DFT results

## BeAl2Ni3 (P-3m1, #164)
SevenNet-0 (machine-learned potential) results
arithmetic mean of the Voigt and Reuss shear moduli: 32.12 GPa
Hill Young's modulus E_H: 90.67 GPa
highest zone-center phonon frequency of the computed cell: 313.9 cm^-1
enthalpy of mixing ΔH_mix from the Pm-3m end members BeNi and AlNi: 18.19 meV atom⁻¹
Voigt-Reuss-Hill Poisson ratio ν_VRH: 0.412
polycrystalline longitudinal elastic wave velocity v_l: 5.985 km s⁻¹

## PdPt3 (Pm-3m, #221), (111) face, 4.6 Å thick film
LDA results
calculated energy band gap: 0.00 eV

## rock-salt TiN (Fm-3m), P substituting for N, 1 in 16
PBEsol results
length of lattice vector a: 4.258 Å
avg. dopant–NN distance (6 neighbors): 2.278 Å
ΔV/V (per-atom volumes): 3.886 %

## Sc2Al (P6_3/mmc, #194), (11-20) face, 7.3 Å thick film
PET-OMat-S (machine-learned potential) results
surface energy γ: 1.21 J m⁻²

## SrCu2Sb2 (P4/nmm), neutral Cu vacancy (4-fold site), 30-atom cell, from the pure elements
rSCAN results
remark: doubtful: it includes the strain energy of another functional's geometry
energy of formation: 0.18 eV

## TaNb4VN6 (Amm2, #38)
PET-OMAD-S (machine-learned potential) results
formation energy from the elements: -1.30 eV per atom

## GeSc2Te4 (I-4m2, #119), lead incorporated on the scandium sublattice (Pb_Sc) (site 2 of 2), 25% Pb-doped
PBEsol results
calculated largest gap near E_F: 0.310 eV
calculated ε(lowest unoccupied) − ε(highest occupied): 0.000 eV

## ScGaO3 (R-3, #148)
SevenNet-l3i5 (machine-learned potential) results
formation energy from the elements: -2.64 eV per atom

## TaNbN (P31m), S substituting for N (site 1 of 2), 1 in 9
rSCAN results
remark: doubtful: it includes the strain energy of another functional's geometry
substitution energy E_sub: 2.95 eV

## layered perovskite Sr2VO4, (001) face, 18.9 Å thick film
AM05 results
N(E) within ~0.2 eV of E_F: 0.352 states/eV per atom
spin polarization near the Fermi level: 83.71 %
largest local magnetic moment (spin contribution): 0.713 μ_B

## ScSbSe2Te (R3m), sheet, 1 layer
SCAN results
remark: doubtful
ionization energy: 4.76 eV

## BiMn2SbO6 (R3, #146), platinum incorporated on the manganese sublattice (Pt_Mn) (site 1 of 2), on 1 of 6 sublattice sites
PBE results
total spin moment m_s of the cell: 21 μ_B
largest local magnetic moment (spin contribution): 4.055 μ_B

## TiIrO4 (Cmmm, #65)
r2SCAN results
length of lattice vector a: 6.424 Å
unit-cell edge length b: 6.460 Å
c-axis lattice parameter: 3.065 Å

## zinc-blende InAs (F-43m), (110) surface, 10.9 Å film
HSE06+D3(BJ) results
conduction band minimum below the vacuum level: 4.07 eV
experiment: electron affinity = 4.9 eV (single crystal, (110) face, photoelectric threshold minus gap)

## ordered Sn0.5Si0.5O2 (Pnc2, #30)
PBE results
remark: doubtful
harmonic mean of the directional hole effective masses: 1.956 m₀

## ordered Hf0.5Zr0.5O2 (P2_1, #4)
LDA results
remark: doubtful
harmonic mean of the directional hole effective masses: 2.857 m₀